PBEsol ΔSCF on r2SCAN+rVV10 geometries run on α-cristobalite SiO₂(101) surface with 4.9 single silanol groups per nm², N atom (in a molecule with no bond to the surface; bonded to 2 H and C; accepting an H bond from O, donating an H bond to O) of intact adsorbed aniline, coverage 0.61 per nm² (remark: not checked against measurements) finished: core-level N 1s binding-energy shift (relative to N bonded to 2 H and C in gaseous aniline) = -0.01 eV